Calculations on Ag₂TeBr₆ (R-3, No. 148) (ordering with R3 symmetry, 33% of pairs unlike) with r2SCAN+D3(BJ) yield an E_f of -0.39 eV/atom. Calculations on MoRhCoCu (F-43m, No. 216) with DFT (LDA) (remark: not the ground state; doubtful) yield an E_f of 0.09 eV/atom. Calculations on Ag2HgSnS2Te2 (Fmm2) with PET-MAD-S 1.6 (machine-learned potential) yield an E_f of -0.23 eV/atom. Calculations on Zr₆OsNi (I4/mmm, No. 139) with DFT-r2SCAN yield an E_f of -0.25 eV/atom. Calculations on RuPd3Ir2Si3 (Imm2) with PET-OMat-S (machine-learned potential) yield an E_f of -0.51 eV/atom. With DFT (LDA), we obtain for KNiSbBr₂Cl₄ (C2, No. 5) (remark: doubtful: it includes the strain energy of another functional's geometry) an E_f of -1.25 eV/atom. With DFT (LDA), we obtain for CSi₄ (Imm2, No. 44) (remark: doubtful: it includes the strain energy of another functional's geometry) an E_f of 0.17 eV/atom. Calculations on Zr₄RuGa (P4/mcc, No. 124) with DFT-PBEsol yield an E_f of -0.40 eV/atom.